DFT results

Crystal & Space group & System & Theory & Remark & Result \\
\hline
ZnGaPS & Cc & no spin & r²SCAN+rVV10 & - & volume 19.9 Å³ per atom \\
hexagonal LuPtIn & P-62m & - & DFT-r2SCAN & - & net moment 0.00 μB per atom \\
orthorhombic VO (vanadium monoxide) & Pmmn & (101) facet & DFT-r2SCAN & - & ionization potential 1.98 eV \\
cubic Ti$_7$MoN$_8$ & Fm-3m & (100) facet & PET-MAD, on structures that it relaxed and DFT didn't & on the TiN side of (100), with the saddle 0.10 eV below the gas & barrier to splitting gaseous H2O by a learned potential, which relaxed the structures 0.00 eV \\
Ge2SiO6 & Ibam & - & r²SCAN, quasi-harmonic to first order & - & mean linear thermal expansion at 300 K by r2SCAN 1.0 10⁻⁶/K; mean linear thermal expansion from 300 to 1000 K by r2SCAN 2.6 10⁻⁶/K; mean Grüneisen parameter at 300 K by r2SCAN 0.05; thermal pressure coefficient at 300 K by r2SCAN 0.09 MPa/K \\
orthorhombic Bi$_3$SbS$_6$ & Pmc2$_1$ & - & r²SCAN+rVV10 & - & density 6.26 g/cm³; energy above competing phases 3 meV/atom; cohesive energy 3.31 eV/atom \\
michenerite (BiPdTe) & - & (100) facet & r²SCAN+rVV10 & - & work function 4.53 eV \\
cubic Fe$_2$IrGa & F-43m & neutral V$_{\mathrm{Fe}}$ & DFT-r2SCAN & - & change of the net moment by a vacancy -1.89 μB \\